[GGA-PBEsol] trigonal Li₂SnF₆ in P3̄1m, trigonal, +0.5% [112̄0] uniaxial strain: electron effective mass = 0.79 m0
[DFT-LDA] monoclinic In₆TeSe₂S₃ in Cm, monoclinic, -2.4% [100] uniaxial strain (remark: doubtful: the gap is so narrow that the bands may be inverted): electron effective mass = 0.07 m0
[revTPSS] rhombohedral K₂CdSe₂O₆ in R3̄m, rhombohedral: electron effective mass = 0.65 m0
[AM05] trigonal Zn₆SSe₅ in P3m1, trigonal: electron effective mass = 0.12 m0
[revPBE] Rb2Mg8YLuSb8 in C2/m, +2% biaxial strain in the (001) plane (remark: doubtful): electron effective mass = 0.28 m0
[PBE+D3] hexagonal InGaS₂ in P6̄m2, hexagonal, +2% (0001) biaxial strain: electron effective mass = 0.13 m0
[GGA-PBEsol] tetragonal PbTi₂SnO₆ in P4/mmm, tetragonal (remark: doubtful): electron effective mass = 0.64 m0
[DFT-LDA] hexagonal CsMgCl₃, +1% (0001) biaxial strain: electron effective mass = 0.34 m0